Calculated properties

Q: What does r2SCAN+rVV10 give for Sn8TeS7 [Cm]?
A: The average bond length from S to its 3 closest atoms is 2.646 Å and the average bond length from Te to its 3 closest atoms is 2.918 Å.

Q: What does r2SCAN+rVV10 give for Mn2CoS6 [C2/m]?
A: The average bond length from S to its 3 closest atoms is 2.301 Å.

Task: estimate the HSE06 result for Cd2SnSe2S2 [P1].
Answer: average bond length from S to its 3 closest atoms 2.511 Å

Q: What does r2SCAN+D3(BJ) give for MoW2ZrSe5S3 [#6]?
A: The average bond length from S to its 3 closest atoms is 2.438 Å and the average bond length from Se to its 3 closest atoms is 2.577 Å.